First-principles data

TaNb3C4 in Pmmm, keeping the TaNb3N4 lattice by GGA-PBEsol -> mean distance to the closest neighbouring atom 2.183 Å, avg. NN distance at the C site (6 neighbors) 2.190 Å
Zr2GeSiO8 in Cmm2, keeping the Zr2TiSiO8 lattice by GGA-PBE -> mean distance to the closest neighbouring atom 1.900 Å, avg. NN distance at the Ge site (6 neighbors) 1.966 Å
GaAlBi2 in P-4m2, +4.5% shear strain between [100] and [001] by GGA-PBE -> mean distance to the closest neighbouring atom 2.770 Å, smallest first-neighbour distance of aluminum 2.769 Å, distance from Al to its farthest first-shell neighbor 2.813 Å
tetragonal Ruddlesden–Popper La4310, +1.6% (001) biaxial strain, out-of-plane dimension fixed by GGA-PBEsol -> mean distance to the closest neighbouring atom 2.081 Å, smallest first-neighbour distance of lanthanum 2.391 Å, distance from La to its farthest first-shell neighbor 2.782 Å
TaNb5C6 in P-6, +2% (0001) biaxial strain, out-of-plane dimension fixed by r²SCAN -> mean distance to the closest neighbouring atom 2.187 Å, smallest first-neighbour distance of niobium 2.163 Å, distance from Nb to its farthest first-shell neighbor 2.253 Å
WTi3Se5TeS2 in P3m1, [1-100]–[0001] shear strain: +3% by rVV10 -> mean distance to the closest neighbouring atom 2.559 Å, smallest first-neighbour distance of titanium 2.401 Å, distance from Ti to its farthest first-shell neighbor 2.594 Å
TiSnAs2Se2 in Imm2, on the lattice of TiSnAs2Te2 by GGA-PBE -> mean distance to the closest neighbouring atom 2.591 Å, Se-site bond distance averaged over the first neighbor shell 3.199 Å
In5PSb4 in R3m, -2.25% uniaxial strain along [0001], other dimensions held by GGA-PBE -> mean distance to the closest neighbouring atom 2.761 Å, smallest first-neighbour distance of phosphorus 2.564 Å, distance from P to its farthest first-shell neighbor 2.730 Å
TaNbC2 in P-6, keeping the TaNbN2 lattice by GGA-PBEsol -> mean distance to the closest neighbouring atom 2.116 Å, avg. NN distance at the C site (5 neighbors) 2.132 Å
zirconia in P42/nmc, [110]–[001] shear strain: +2.25% by GGA-PBEsol -> mean distance to the closest neighbouring atom 2.071 Å, smallest first-neighbour distance of oxygen 2.071 Å, distance from O to its farthest first-shell neighbor 2.075 Å
TiTaGeSi3 in C222, -4.5% (010) biaxial strain, out-of-plane dimension fixed by r²SCAN -> mean distance to the closest neighbouring atom 2.430 Å, smallest first-neighbour distance of titanium 2.459 Å, distance from Ti to its farthest first-shell neighbor 3.177 Å
Ba2Al4AsP3 in P21, -1.5% [100] uniaxial strain, lateral dimensions fixed by GGA-PBE -> mean distance to the closest neighbouring atom 2.583 Å, smallest first-neighbour distance of arsenic 2.518 Å, distance from As to its farthest first-shell neighbor 2.562 Å
TiSnS4, sheet by GGA-PBEsol -> mean distance to the closest neighbouring atom 2.459 Å, z_max − z_min of the atomic positions 2.903 Å, cell length a 3.493 Å, unit-cell edge length b 6.204 Å, avg. NN distance at the S site (3 neighbors) 2.496 Å
InAlB2N4 in P-6m2, keeping the GaAlB2N4 lattice by rev-vdW-DF2 -> mean distance to the closest neighbouring atom 1.681 Å, avg. NN distance at the In site (3 neighbors) 1.681 Å
Ti4Ni4GeSi3 in Pm, +2.25% shear strain between [010] and [001] by GGA-PBEsol -> mean distance to the closest neighbouring atom 2.374 Å, smallest first-neighbour distance of nickel 2.259 Å, distance from Ni to its farthest first-shell neighbor 2.943 Å
Mn3Co2NiSi6 in Cmmm, keeping the Mn3Co2NiGe6 lattice by GGA-PBEsol -> mean distance to the closest neighbouring atom 2.428 Å, avg. NN distance at the Si site (6 neighbors) 2.448 Å
PbSiSb2 in R3m, keeping the PbSiBi2 lattice by GGA-PBEsol -> mean distance to the closest neighbouring atom 2.765 Å, avg. NN distance at the Sb site (4 neighbors) 2.884 Å
AsSbSTe2, free-standing 2D crystal, in-plane strain: +3.2%, biaxial by LDA -> mean distance to the closest neighbouring atom 2.797 Å, z_max − z_min of the atomic positions 6.622 Å, smallest first-neighbour distance of antimony 2.681 Å, distance from Sb to its farthest first-shell neighbor 2.681 Å
cubic strontium titanate in Pm-3m, +1.6% [110] uniaxial strain, lateral dimensions fixed by GGA-PBEsol -> mean distance to the closest neighbouring atom 2.114 Å, smallest first-neighbour distance of titanium 1.946 Å, distance from Ti to its farthest first-shell neighbor 1.962 Å
Mg2Hg3Te5 in Imm2, [100]–[010] shear strain: +1.5% by GGA-PBEsol -> mean distance to the closest neighbouring atom 2.798 Å, smallest first-neighbour distance of tellurium 2.786 Å, distance from Te to its farthest first-shell neighbor 2.827 Å
GaAlNP in Cm, -3% (010) biaxial strain, out-of-plane dimension fixed by GGA-PBEsol -> mean distance to the closest neighbouring atom 2.019 Å, smallest first-neighbour distance of gallium 1.956 Å, distance from Ga to its farthest first-shell neighbor 2.228 Å
Ba2ZrTiO6 in P4/mmm, +4.5% uniaxial strain along [001], other dimensions held by LDA -> mean distance to the closest neighbouring atom 2.150 Å, smallest first-neighbour distance of titanium 1.828 Å, distance from Ti to its farthest first-shell neighbor 2.175 Å
InGaAs2 in P-4m2, on the lattice of InGaP2 by GGA-PBEsol -> mean distance to the closest neighbouring atom 2.417 Å, avg. NN distance at the As site (4 neighbors) 2.452 Å
VSTe in P-3m1, keeping the MoSTe lattice by PBE+D3(BJ) -> mean distance to the closest neighbouring atom 2.454 Å, avg. NN distance at the V site (6 neighbors) 2.515 Å